Simulation summary

The Y–B complex (YAl–BAl) in wurtzite AlN (P6₃mc) (charge -1, spin 1/2, about Cs symmetry, nucleus: Y with 5 N at 2.16 to 2.62 Å, part of the defect, 3.17 Å from the atom with the most spin) was studied in HSE (remark: the isotropic part lacks core polarization), where its yttrium-89 principal hyperfine coupling closest to zero equals -16.6 MHz, its ⁸⁹Y HFC principal value (middle in magnitude) equals -17.0 MHz and its ⁸⁹Y principal hyperfine coupling constant (largest in magnitude) equals -18.9 MHz.

Within HSE, Cu on the Y site (CuY) in cubic Y₂O₃ (charge +1, spin 1/2, on the Y site with 6 O at a mean 2.28 Å, about C1 symmetry, nucleus: Y with 6 O at 2.21 to 2.37 Å, 2.37 Å from the atom with the most spin) (remark: hardly checked against measurements for such a metal; the isotropic part lacks core polarization) is found to have an yttrium-89 principal hyperfine coupling closest to zero of 4.78 MHz, a ⁸⁹Y HFC principal value (middle in magnitude) of 4.84 MHz and a ⁸⁹Y principal hyperfine coupling constant (largest in magnitude) of 5.38 MHz.